[DFT (PBE)] monoclinic Li3V3NbO8 [C2/m, No. 12]: electronic density of states near the Fermi level (within about 0.4 eV) = 0.417 states/eV per atom, spin polarization near EF = 14.96 %, highest spin magnetic moment among all atomic sites = 1.609 μB
[DFT (PBEsol)] TaWMo4P6 [Pmm2], -1.6% biaxial strain in the (010) plane: electronic density of states near the Fermi level (within about 0.4 eV) = 0.386 states/eV per atom, strain energy = 9.172 meV per atom, average in-plane stress (tensile positive) = -6.464 GPa
[rev-vdW-DF2] monoclinic Nb4SeTe7 [Pm, No. 6] (remark: doubtful): electronic density of states near the Fermi level (within about 0.4 eV) = 0.763 states/eV per atom
[DFT (PBEsol)] Zr2NbAl9 [C2/m], on the lattice of Ti2NbAl9: electronic density of states near the Fermi level (within about 0.4 eV) = 0.300 states/eV per atom